Crystal	System	Functional	Remark	Isotropic hyperfine constant a(²⁵Mg) [MHz]	Magnesium-25 anisotropic HFCC b defined by A∥ = a$_{iso}$ + 2b [MHz]
periclase (magnesium monoxide)	carbon atom occupying an oxygen lattice site (C$_{O}$), charge 0, spin 1, about D3d symmetry, nucleus: Mg with 5 O at 2.04 to 2.14 Å and 1 C at 2.18 Å, 2.18 Å from the atom with the most spin, mean of 6 alike	PBEsol on HSE06 geometries	the isotropic part lacks core polarization	-3.84	-0.94